According to PET-OMat-S (machine-learned potential), the (110) surface of MnPt2Al (space group P4/mmm) (8.0 Å film) (remark: not the ground state) has a surface energy σ of 1.53 J/m^2.
According to DFT (r2SCAN), the (100) surface plane of Cr2 Mn1 O8 Te1 (space group Cmmm, orthorhombic) (d_slab = 9.5 Å) (remark: not the ground state) has an average DOS within approximately ±0.2 eV of the Fermi level of 0.220 states/eV per atom, a spin polarization near the Fermi level of 100 % and a maximum spin magnetic moment on a single atom of 2.811 μ_B.